- SnGe2Te3 in #164, +1% isotropic strain within the (0001) plane: DFT-PBEsol volume 27.6 Å³ per atom